Computed values

compound  case  theory  spin-up minus spin-down electron count in the atom's Voronoi cell [electrons]
4H-SiC  substitutional selenium on the carbon site, 4H polytype, charge +1, spin 1/2, on the hexagonal site of C, about Cs symmetry, nucleus: Si with 3 C at 1.84 Å and 1 Se at 2.35 Å, with the most spin  r2SCAN on HSE06 geometries  0.256